Computed values

r²SCAN predicts that the (0001) surface of FeCo6 [R-3] has a vacuum work function of 5.09 eV.

r²SCAN predicts that a (210)-oriented surface of Ga4Mn [Pnnm] has a vacuum work function of 4.33 eV.

r²SCAN predicts that a (113)-oriented surface of Rh5CaP3 [Cmcm] has a vacuum work function of 4.33 eV.

r²SCAN predicts that a (331)-oriented surface of Heusler InNi2Mg (without spin polarization) has a vacuum work function of 4.10 eV.

r²SCAN gives a (21-31)-oriented surface of Ir3CaB2 [P6/mmm] a vacuum work function of 4.06 eV.

r²SCAN predicts that a (11-22)-oriented surface of Al3TcTh2 [P6_3/mmc] has a vacuum work function of 3.56 eV.

r²SCAN gives a (101)-oriented surface of IrZr2 [I4/mcm] a vacuum work function of 3.75 eV.

r²SCAN gives a (11-3)-oriented surface of Pt5Ni4 [C2/m] a vacuum work function of 5.17 eV.

r²SCAN predicts that the (11-21) surface of CaNi5 [P6/mmm] has a vacuum work function of 3.95 eV.

r²SCAN predicts that a (100)-oriented surface of Al2CuMn [I4/mmm] has a vacuum work function of 4.57 eV.

r²SCAN predicts that a (11-1)-oriented surface of RbN2 [Immm] has a vacuum work function of 1.19 eV.

r²SCAN predicts that the (211) surface of Hf2Co [I4/mcm] has a vacuum work function of 4.04 eV.

r²SCAN gives a (011)-oriented surface of ZrCrCuSe4 [Imma] a vacuum work function of 5.03 eV.

r²SCAN gives a (10-12)-oriented surface of Mn2Ti [P6_3/mmc] a vacuum work function of 3.86 eV.

r²SCAN predicts that a (105)-oriented surface of Co4TaTi5 [P4/mmm] has a vacuum work function of 4.19 eV.

r²SCAN gives a (111)-oriented surface of Sn2ZnSr [Cmcm] a vacuum work function of 3.64 eV.